We ran r²SCAN on a Zn atom (neighbours O at 1.97, 1.99 and 2.07 Å; H at 1.63 Å; nearest metal Zn at 2.91 Å; 1.63 Å from the defect) at an O vacancy holding two H (charge +2; as one H on metal and a hydroxyl; the missing O was bonded to 2 In and 2 Zn; nearest metals Zn at 1.7 Å, Zn at 1.9 Å, In at 2.9 Å, In at 3.4 Å and Ga at 3.5 Å) in melt-quenched amorphous InGaZnO<sub>4</sub> (quench rate 270 K/ps) (remark: not checked against measurements; a learned potential made the glass; includes a lasting rearrangement of the glass; without the cell's charged background, about 0.2 eV higher per unit of positive charge; with the core hole its sign may differ) and found that its Zn 1s binding energy shift in the initial-state approximation, relative to the Zn mean in the pristine film is 0.58 eV and its defect-induced initial-state shift in the Zn 1s binding energy of the same atom is 0.57 eV.